Simulation summary

With DD-PBE0 on HSE06 geometries, we obtain for a Lu_Hf-Ti_Hf pair in monoclinic HfO2 (space group P2_1/c) (charge 0, spin 1/2, about C1 symmetry, nucleus: O with 3 Hf at 2.04 to 2.15 Å, 2.74 Å from the atom with the most spin) a ¹⁷O isotropic hyperfine coupling constant of -6.12 MHz, an A_dip(¹⁷O) (A∥ = A_iso + 2A_dip) of -6.73 MHz, an oxygen-17 quadrupole coupling constant (QCC) of 0.80 MHz and a spin-up minus spin-down electron count in the atom's Voronoi cell of 0.038 electrons.